ordered Ta<sub>0.5</sub>Nb<sub>0.5</sub> (space group P4/mmm, #123) | MS1 | density of states within about 0.4 eV of the Fermi level 1.367 states/eV per atom | energy relative to the Fd-3m order 0.556 meV/atom
TiV<sub>3</sub>Mn<sub>4</sub> (space group C2/m, #12) | MS-B86bl (remark: doubtful: it includes the strain energy of another functional's geometry) | energy relative to the Pmmm order 1.195 meV/atom
WCo3Al2 (space group P4/mmm) | MACE-MPA-0 (machine-learned potential) | elastic constant C44 142.1 GPa | Poisson's ratio (Hill average) 0.281 | longitudinal speed of sound in a polycrystal 6.374 km/s | transverse speed of sound in a polycrystal 3.515 km/s | elastic Debye temperature 508.7 K
TiTe3 (space group P4/mmm), +2% biaxial strain in the (110) plane | PBEsol+DMFT | calculated band gap 0.0 eV
HfV2C2 (space group R-3m) | BEEF-vdW | density of states within about 0.2 eV of the Fermi level 0.455 states/eV per atom
Ca<sub>2</sub>RuCu<sub>3</sub>O<sub>6</sub> (space group C2/m, #12), lattice fixed to that of Ca<sub>2</sub>RuAg<sub>3</sub>O<sub>6</sub> | GGA-PBEsol | density of states within about 0.4 eV of the Fermi level 0.622 states/eV per atom
ScSi<sub>2</sub> (space group I4<sub>1</sub>/amd, #141) | r2SCAN+D3(BJ) | density of states within about 0.2 eV of the Fermi level 0.373 states/eV per atom
FeTe<sub>5</sub> (space group Cmmm, #65) | PBEsol+DMFT | largest lasting moment of a d shell in the paramagnet 1.696 μB | largest instantaneous moment of a d shell 2.164 μB
ordered Cd<sub>0.6</sub>Hg<sub>0.4</sub>S<sub>0.8</sub>Se<sub>0.2</sub> (space group Imm2, #44) | GGA-PBEsol | energy of formation -0.3 eV per atom
KLaSSe (space group R3m) | r2SCAN meta-GGA | hole mass (harmonic mean over directions) 0.799 m_e | shear modulus (Hill average) 22.98 GPa | Young's modulus (Hill average) 57.26 GPa | elastic constant C11 79.18 GPa | elastic constant C12 23.85 GPa
Cs<sub>3</sub>SeO<sub>4</sub>F (space group I4/mcm, #140) | SevenNet-0 (machine-learned potential) | energy of formation -1.7 eV per atom
SrLa<sub>2</sub>Nb<sub>2</sub>O<sub>9</sub> (space group I4/mmm, #139) | r2SCAN meta-GGA | energy of formation -3.4 eV per atom
Ni<sub>2</sub>PtAl<sub>3</sub> (space group P3m1, #156) | HSE03 | density of states within about 0.2 eV of the Fermi level 0.368 states/eV per atom
Co<sub>2</sub>Pt<sub>7</sub> (space group Fmmm, #69) | HSE06 hybrid DFT | density of states within about 0.2 eV of the Fermi level 0.464 states/eV per atom | spin polarisation near the Fermi level 2.21 % | largest spin moment on one atom 2.513 μB
MgPbP<sub>2</sub> (space group I-42d, #122), +0.8% uniaxial deformation along [001] | r2SCAN meta-GGA | volume 26 Å³ per atom
V<sub>5</sub>Pd (space group P4/mmm, #123), ε<sub>biax</sub> = +0.8% in the (001) plane | OFR2 | density of states within about 0.2 eV of the Fermi level 1.090 states/eV per atom
Na<sub>2</sub>Hg<sub>2</sub>CaBi<sub>2</sub> (space group R-3m, #166) | MACE-MPA-0 (machine-learned potential) | volume 32 Å³ per atom
Ce<sub>2</sub>Ag<sub>2</sub>O<sub>2</sub>TeS (space group Imma, #74) | SOGGA | energy of formation -1.8 eV per atom
C<sub>14</sub>H<sub>4</sub>S<sub>12</sub> (space group P-1, #2), ε<sub>biax</sub> = +2.4% in the (010) plane | rVV10 (remark: doubtful) | hole mass (harmonic mean over directions) 1.750 m_e
LaNiRuGe<sub>2</sub> (space group P4/nmm, #129) | r2SCAN meta-GGA | density 8.296 g/cm³ | mean distance to the nearest neighbour 2.603 Å | lattice constant a 4.278 Å | lattice constant c 9.711 Å | mean distance from the Ge site to its first shell of neighbours 2.451 Å
CrOs3 (space group Pmmn) | SG4 | density of states within about 0.2 eV of the Fermi level 0.795 states/eV per atom
TaWMo<sub>2</sub>Se<sub>8</sub> (space group P-6m2, #187), ε<sub>biax</sub> = -3% in the (0001) plane | r2SCAN+rVV10 | lattice constant a 3.247 Å | lattice constant c 26.46 Å | density 8.171 g/cm³ | mean distance to the nearest neighbour 2.528 Å | shortest distance from Mo to its first shell of neighbours 2.517 Å | longest distance from Mo to its first shell of neighbours 2.518 Å
ordered In<sub>0.6</sub>Al<sub>0.4</sub>As<sub>0.4</sub>Sb<sub>0.6</sub> (space group Cm, #8), ε<sub>biax</sub> = -1% in the (001) plane | HSE06 hybrid DFT | calculated band gap 0.8 eV
stannite Cu<sub>2</sub>CdSnS<sub>4</sub> (space group I-42m, #121), -0.5% uniaxial deformation along [110] | PET-OMat-S (machine-learned potential) | volume 22 Å³ per atom